Calculated properties

r2SCAN+D3(BJ)-ATM gives Rb₅AgSOTe (P4mm, tetragonal) an effective mass of electrons of 0.43 mₑ. r2SCAN predicts that K3Ag3P2 (R-3m) has an effective mass of electrons of 0.31 mₑ. r2SCAN predicts that AgIn2AsS2 (I-4m2) (remark: doubtful: the gap is so narrow that the bands may be inverted) has an effective mass of electrons of 0.05 mₑ. r2SCAN gives ZnTiIrGa (F4̄3m, cubic) an effective mass of electrons of 1.60 mₑ. r2SCAN gives calcium disulfide (CaS₂) (C2/c, monoclinic) (remark: doubtful) an effective mass of electrons of 0.32 mₑ. mBJ gives Sc₂S₂Te (Immm, orthorhombic) an effective mass of electrons of 0.93 mₑ. HISS+SOC gives AgPbInS₃ (Cm, monoclinic) an effective mass of electrons of 0.57 mₑ. LDA predicts that SrCaS4 (P2/c) has an effective mass of electrons of 0.56 mₑ. r2SCAN predicts that TlPbGaCl₆ (P3, trigonal) has an effective mass of electrons of 0.80 mₑ. r2SCAN gives MgHgZn₃Te₅ (R3m, rhombohedral) an effective mass of electrons of 0.09 mₑ. r2SCAN+D3(BJ)-ATM gives Na₂HgSiS₃Se (Cm, monoclinic) an effective mass of electrons of 0.24 mₑ. HSE12s predicts that Ca₄As₂ClBr (P2/m, monoclinic) has an effective mass of electrons of 0.33 mₑ. TASK gives InAlPSb (P222₁, orthorhombic) an effective mass of electrons of 0.20 mₑ. LDA predicts that KLiCdS₂ (P3m1, trigonal) has an effective mass of electrons of 0.21 mₑ. TM gives ScGaAl₂N₄ (P2/m, monoclinic) an effective mass of electrons of 0.31 mₑ. r2SCAN+SOC predicts that AgScS₂ (P4̄m2, tetragonal) has an effective mass of electrons of 1.49 mₑ.